{"formula": "amorphous In-Ga-Zn oxide (In:Ga:Zn = 2:1:2)", "case": "O atom (of a hydroxyl; neighbours Zn at 2.03 Å (which has 5 O), Zn at 2.10 Å (4 O), In at 2.23 Å (5 O); H at 0.976 Å; 0.98 Å from the defect) at interstitial H (charge +1; as a hydroxyl; nearest metals Zn at 2.5 Å, Zn at 2.6 Å, In at 2.8 Å, Zn at 2.9 Å and Zn at 3.0 Å), 1 eV broadening, energy scale calibrated to ZnO's measured peak", "xc": "r2SCAN with half a core hole", "remark": "not checked against measurements; a learned potential made the glass", "peak cross-section of the O K-edge absorption (1st of 2 peaks) [Mb]": 1.80, "peak cross-section of the O K-edge absorption (2nd of 2 peaks) [Mb]": 0.47}
{"formula": "V–Fe pair (neutral atoms, isolated)", "case": "lowest electronic state found, relative to the separate atoms", "xc": "scalar-relativistic PBE0", "remark": "not checked against measurements", "interaction energy (0.5 Å apart) [eV]": 1060.2, "interaction energy (0.6 Å apart) [eV]": 529.7, "interaction energy (0.7 Å apart) [eV]": 278.0, "interaction energy (0.8 Å apart) [eV]": 153.5, "interaction energy (0.9 Å apart) [eV]": 87.33, "interaction energy (1 Å apart) [eV]": 49.45}
{"formula": "otherwise pristine GaAs(001)-(2×4)β2", "case": "reaction PH2* → PH* + H* (decomposition of an adsorbed fragment; the group's H moves to a surface As atom that is three or more bonds from its site, and its P atom bonds to a surface Ga atom that is two bonds from its site) at a threefold atom at the trench's edge and the dimer atom that it bears (Ga-PH2 and As-H), 2.55 nm² cell", "xc": "r2SCAN+rVV10", "remark": "this method missed its lab check on barriers", "activation barrier [eV]": 0.99, "reverse barrier [eV]": 0.19}
{"formula": "Co–Co pair (neutral atoms, isolated)", "case": "lowest electronic state found, spin-unrestricted", "xc": "scalar-relativistic r2SCAN", "net number of unpaired spins (0.25 Å apart)": 2, "net number of unpaired spins (0.3 Å apart)": 4, "net number of unpaired spins (0.35 Å apart)": 2, "net number of unpaired spins (0.4 Å apart)": 2, "net number of unpaired spins (0.45 Å apart)": 2, "net number of unpaired spins (0.6 Å apart)": 4}
{"formula": "single N-for-O substitution in an amorphous InGaZnO4 model obtained by cooling at 270 K ps⁻¹", "case": "at an O site originally bonded to Ga at 1.89 Å, Zn at 2.04 Å, Zn at 2.04 Å, Zn at 2.10 Å", "xc": "DFT-HSE06", "remark": "a learned potential made the glass; not checked against measurements, and a related check on crystals missed; a single hole may be bound too weakly; one site in one model; may include the glass's own relaxation", "effective correlation energy U [eV]": -0.45}
{"formula": "restructured bare (010) surface of β-Ga2O3 following adsorption of 15.3 molecules of HCl per square nanometer", "case": "1.37 nm² cell", "xc": "r2SCAN+rVV10", "remark": "a rebuilt layer, which a real surface needn't reach", "mean Bader charge (added H bonded to 1 O) [e]": 0.63, "mean H-O bond length (added H bonded to 1 O) [Å]": 0.996}
{"formula": "ordered Hf0.5Zr0.5O2", "sg": "No. 7", "case": "N atom occupying an O lattice site, polar orthorhombic phase, Hf and Zr in alternate (001) planes, charge +3, on the O site with 2 Zr at 2.04 to 2.16 Å and 1 Hf at 2.13 Å, atom: O with 1 N at 1.45 Å, 2 Hf at 2.13 to 2.22 Å and 1 Zr at 2.58 Å, 1.4 Å from the defect", "xc": "DFT-r2SCAN", "Bader charge of O (ground state) [e]": -0.88, "change in the Bader charge of O (from the perfect crystal) [e]": 0.44}
{"formula": "S–Zr pair (neutral atoms, isolated)", "case": "lowest electronic state found, relative to the separate atoms", "xc": "scalar-relativistic r2SCAN", "remark": "not checked against measurements; r2SCAN's free Zr atom has a configuration that isn't the lowest in CCSD(T)", "interaction energy (0.9 Å apart) [eV]": 180.8, "interaction energy (1 Å apart) [eV]": 116.4, "interaction energy (1.1 Å apart) [eV]": 74.28, "interaction energy (1.2 Å apart) [eV]": 47.48, "interaction energy (1.3 Å apart) [eV]": 30.13, "interaction energy (1.4 Å apart) [eV]": 18.20}
{"formula": "C", "sg": "Fd-3m", "case": "Mg on C's site next to O on C's site, charge -2, atom: C with 3 C at 1.47 to 1.49 Å and 1 Mg at 1.85 Å, 1.8 Å from the defect", "xc": "r2SCAN ΔSCF", "remark": "such values missed their lab check", "core-level C 1s binding-energy shift (relative to the perfect crystal) [eV]": -4.75, "initial-state part of the C 1s shift (relative to the perfect crystal) [eV]": -4.85, "final-state (screening) part of the C 1s shift (relative to the perfect crystal) [eV]": 0.10}
{"formula": "oxygen vacancy near the HfO2/Si(001) interface", "case": "6.6 Å into the amorphous HfO2 from interface 2, the lower (001) face of Si against HfO2, at a site bonded to 3 Hf", "xc": "DFT-r2SCAN", "remark": "one site in one model; a lower structure may be missing; the same calculation in HSE06 missed its lab check", "effective correlation energy U (charge +1) [eV]": -0.13}
{"formula": "dried amorphous SiO2, with strained, exposed Si and 1.4 free OH per nm²", "case": "reaction MoO2Cl2 → MoO2Cl2* (in which the surface's O-Si bond parts) at a full inhibitor layer of (dimethylamino)trimethylsilane (bound by SiMe3(NMe2) → SiC3H9* + C2H6N*; 0.7 per nm²), 1.45 nm² cell, gas at 10 Pa", "xc": "transition-state theory on optB88-vdW//r2SCAN+rVV10", "remark": "not checked against measurements; an unconfirmed saddle; one patch of a glass that a learned potential made; the product can fall back, so it assumes a further step that takes 1 s; the slab has a lower form; with estimated vibrations", "log10 of the net rate per site in s⁻¹, ignoring competing reactions (250 °C)": -0.7, "log10 of the net rate per site in s⁻¹, ignoring competing reactions (400 °C)": -2.4, "log10 of the net rate per site in s⁻¹, ignoring competing reactions (550 °C)": -4.4}
{"formula": "Ta", "sg": "No. 229", "case": "N atoms dispersed at random in the lattice interstices, 12.0 per 100 lattice sites", "xc": "r2SCAN on PBEsol geometries", "rough share of the projected density of states at the Fermi level (on Ta) [%]": 100, "rough share of the projected density of states at the Fermi level (on N) [%]": 0.0}
{"formula": "hydrogen-passivated Ge(100)-2×1 surface with one hydrogen atom on each dimer atom", "case": "etch step (*Ge)2(*GeH)GeH + NH3(g) → (*Ge)2GeH(NH2) + *GeH2 (NH3 breaking the Ge-Ge dimer bond), 1.28 nm² cell", "xc": "r2SCAN+rVV10", "change in the cell's outward dipole (with the products adsorbed, from the surface before the step) [e Å]": 0.15}
{"formula": "reaction ZrI4* + SiCl3* → ZrI3* + SiCl3I* on Si-terminated ZrSi2(021) (axes c < a < b)", "xc": "RPBE//rev-vdW-DF2", "remark": "this method puts whole depositions too far uphill", "reaction energy (each species adsorbed separately) [eV]": 0.70}
{"formula": "Si(100)-(2×1), with one F on each dimer atom", "case": "etch step Cl2(g) → Cl (on a further Si) + Cl (on a further Si), with the surface's Si-Si parted (the first reaction of Cl2 near the Si-Si back bond of (*Si)SiF3; once the site has reacted with 2 F2), 1.18 nm² cell", "xc": "RPBE//r2SCAN+rVV10", "remark": "not checked against measurements", "adsorption energy before reaction (negative if bound) [eV]": 0.21, "reaction energy (from the separated reactants to the product) [eV]": -2.40}
{"formula": "InPtLa", "sg": "No. 189", "case": "r2SCAN structure", "xc": "DFT-PBEsol", "mean Fermi velocity [×10⁵ m/s]": 3.85}
{"formula": "(O2)_i in amorphous In–Ga–Zn–O (In:Ga:Zn = 1:3:2)", "case": "Fermi level at the conduction band minimum, against O2 gas", "xc": "DFT-r2SCAN", "remark": "a learned potential made the glass; not checked against measurements, and a related check on crystals missed; without dispersion", "standard deviation over sites beside voids of the formation energy (charge 0) [eV]": 0.24, "standard deviation over sites beside voids of the formation energy (charge -1) [eV]": 0.26, "standard deviation over sites beside voids of the formation energy (charge -2) [eV]": 0.41}
{"formula": "O diffusion along the Σ3 (110) twist grain boundary in bcc Mo", "xc": "DFT-PBEsol", "remark": "the same calculation in r2SCAN missed its lab check; the saddle lies below the minimum in this method, so it's no true barrier", "activation energy in the easiest direction minus the bulk's [eV]": 1.01, "activation energy in the easiest direction minus the bulk's, plus the segregation energy [eV]": -0.47}
{"formula": "adsorbed SiH2Cl2 on β-Si3N4(0001) with surface densities of 6.0 nm⁻² OH and 6.0 nm⁻² NH", "case": "coverage 0.67 per nm², intact", "xc": "r2SCAN+rVV10", "remark": "the surface is metastable, as it has a lower form", "net Bader charge on the adsorbate [e]": 0.02, "vacuum level shift on adsorption [eV]": -0.03}
{"formula": "sulfur at the coincidence interface joining the (111) face of copper to the tantalum-terminated (0001) face of trigonal Ta2N", "case": "one solute atom per 0.72 nm², matched at 13:9 surface cells, rotated by 13.9°, Ta2N strained by -1.2% and -1.2%", "xc": "RPBE", "remark": "the same calculation in r2SCAN missed its lab check; an idealized interface, with no sites tried inside the Ta2N; the conductor would break within itself first", "Rice-Wang change in the work of separation per solute atom (negative if embrittling) (solute on the Cu fracture surface) [eV]": -1.13}
{"formula": "the gas-phase dissociation SiMe3(NiPr2) → SiMe2(NiPr2) + CH3", "xc": "ωB97M-V//ωB97X-D3(BJ)", "remark": "not checked against measurements", "bond dissociation energy at 0 K [eV]": 3.94}
{"formula": "boron-doped amorphous silica (4 B per 15 Si, Si30B8O72 supercell)", "case": "reaction B-O + NH3 → B-NH2 + H-O of one molecule with one B-O bond, at one 1.36 Å bond picked as typical, with the attacked B bonded to 3 O, and the leaving O to 1 B and 1 Si at an angle of 143° to the bond, in the product", "xc": "r2SCAN+rVV10", "remark": "the glass is a bond-switching model", "Bader charge of the attacked B [e]": 2.38, "Bader charge of the leaving O [e]": -1.48, "Bader charge of the molecule's N [e]": -1.65, "Bader charge of the transferred H [e]": 0.64}
{"formula": "t-ZrO2 (101) slab in vacuum (P42/nmc, 5 cation layers)", "case": "indexed on a 3.6 × 3.6 × 5.2 Å cell, with 2 × (O replaced by NH) on each face per 45 Å² cell", "xc": "r2SCAN+rVV10", "remark": "the same calculation in HSE06 missed its lab check; sensitive to the arrangement of H; the k-mesh can miss a band edge", "ionisation energy (from the bulk band edge, mean of both faces) [eV]": 6.68}
{"formula": "a free-standing (011) film of 7 cation layers cut from polar orthorhombic (Pca21) HfO2", "case": "polar axis c, bare", "xc": "r2SCAN+rVV10", "remark": "not checked against measurements; it may have no barrier to the lower form; only metastable", "mean bond length in cation layer 1 (counted from the polarization's positive face) [Å]": 2.068, "mean bond length in cation layer 2 (counted from the polarization's positive face) [Å]": 2.136, "mean bond length in cation layer 3 (counted from the polarization's positive face) [Å]": 2.107, "mean bond length in cation layer 4 (counted from the polarization's positive face) [Å]": 2.116, "mean bond length in cation layer 5 (counted from the polarization's positive face) [Å]": 2.118, "mean bond length in cation layer 6 (counted from the polarization's positive face) [Å]": 2.124}